First-principles data

* Rh(acac)3 adsorbed on Rh(111) precovered with 15.9 Zn per nm², 1.57 nm² cell, acac: acetylacetonate: rev-vdW-DF2 (remark: this method missed its lab check on clean surfaces; it binds differently on the clean surface) adsorption energy relative to that on the clean surface (positive = destabilized) 1.94 eV
* amorphous SiO2 with 4.1 OH per nm², Zn atom (bonded to 3 O of the surface) of the adsorbed product of the step O-H* + O-ZnMe* → (O)2Zn* + CH4 (earlier: ZnMe2 binds at O-H and loses Me as CH4), coverage 0.69 per nm²: HSE06 ΔSCF on r²SCAN+rVV10 geometries (remark: not checked against measurements; one small patch, and a learned potential made the glass; the surface is metastable, as it has a lower form; the product may have lower forms) core-level Zn 2p3/2 binding-energy shift (relative to Zn bonded to 2 C in gaseous ZnMe2) 0.33 eV